| Formula | Symmetry | Case | Method | Remark | Total magnetic moment per atom [μB per atom] |
|---|---|---|---|---|---|
| Mn1 O3 Sn1 | R-3 | on the lattice of CoMnO3 | GGA-PBEsol | - | 0.40 |
| Cr2 Ge6 Ti1 | C222 | - | WC | - | 0.19 |
| InTiF4 | P-43m | - | GGA-PBE | - | 0.17 |
| Cd1 Mn1 O2 | R-3m | +1.5% biaxial strain in the (0001) plane | GGA-PBE | not the ground state | 1.24 |
| Co1 Fe15 | Pm-3m | - | GGA-PBEsol | - | 2.23 |
| O7 Si1 V2 Zn2 | P-421m | - | PBE+U | - | 0.00 |
| Co1 Fe3 Ni3 | Cm | - | GGA-PBE | - | 1.58 |
| Li2CoMn3O8 | R3m | +1% biaxial strain in the (0001) plane, other dimensions held | BLYP+U | - | 0.43 |
| CeLaCo2Si2 | P4mm | - | GGA-PBEsol | - | 0.24 |
| Mn2 O6 Ti1 Zr1 | R3 | - | DFT-LDA | not the ground state | 1.00 |
| Cu2 O7 Ta2 | C2 | - | LDA+U | - | 0.00 |
| Ba1 F4 Mn1 | Cmc21 | spins ferromagnetic | GGA-PBEsol | - | 0.83 |